Computed values

## zinc silicate-I
HSEsol results
calculated minimum vertical gap between the valence and conduction bands: 4.81 eV
experiment: band gap = 5.4 eV (willemite)

## orthorhombic Cu2CsI3 [Cmcm], at the r2SCAN+rVV10 geometry
GLLB-SC results
calculated band gap Eg: 3.80 eV